First-principles data

Formula, Symmetry, System, Theory, Remark, Result
hexagonal Sc₃IrRh₂Sn₃, "P6̄2m, #189", "(101̄0) surface, 19.2 Å thick layer", r²SCAN, -, E_vac − EF 4.06 eV
tetragonal Ga₄NP₂As, "P4̄m2, #115", "Si-for-As substitution, 1 of 4 replaced", DD-r2SCANH, doubtful, total magnetic moment per cell 1 μ_B
BaIr, P63/mmc, "(11-20) surface, 10.5 Å film", WC, doubtful, density of states within about 0.2 eV of the Fermi energy 0.460 states/eV per atom
rhombohedral Ta₄Mo, "R3̄m, #166", "(0001) surface, 4.7 Å thick layer", r²SCAN, -, E_vac − EF 3.64 eV
tetragonal LiMnSb, "P4/nmm, #129", "neutral Sb self-interstitial, 24-atom supercell", mTASK, "doubtful: the moment doesn't fit the electron count, so bands are partly filled on this k-mesh", total magnetic moment per cell 0.555 μ_B; highest spin magnetic moment among all atomic sites 4.459 μ_B
cubic Ni₇Al, "Fm3̄m, #225", "Cd-for-Al substitution, 1 of 4 replaced", BEEF-vdW, -, density of states within about 0.4 eV of the Fermi energy 1.299 states/eV per atom; near-EF spin polarization -47.77 %; total magnetic moment per cell 11.69 μ_B; highest spin magnetic moment among all atomic sites 0.519 μ_B
perovskite YGaO₃, "Pnma, #62", "(100) surface, 8.3 Å thick layer", r2SCAN+D3(BJ)-ATM, -, surface energy 1.62 J m⁻²
orthorhombic Pd₂Ge₃, "Pnma, #62", "(100) surface, 8.4 Å thick layer", HSE06, doubtful: it includes the strain energy of another functional's geometry, surface energy 1.50 J m⁻²
monoclinic ordered Sn₀.₅Ge₀.₅S₀.₅Se₁.₅, "Cm, #8", "free-standing 2D crystal, 1 layer thick", LDA, doubtful, ionization potential (IP) 5.77 eV
tetragonal Sc₄Zn, "I4/mmm, #139", "(101) surface, 9.6 Å thick layer", HSE12, -, computed bandgap 0.00 eV
orthorhombic MgHg₂Hf₃Ti₃Ag₃, "Cmm2, #35", -, HSE06, -, density of states within about 0.4 eV of the Fermi energy 0.357 states/eV per atom; MgHfTiAg–HgHfTiAg mixing energy (P4mm endmembers as reference) -22.51 meV atom⁻¹
tetragonal La₂PdGa, "P4/mmm, #123", -, PET-OMat-S (machine-learned potential), -, softest optical mode frequency at q = 0 (negative if unstable) 60.21 1/cm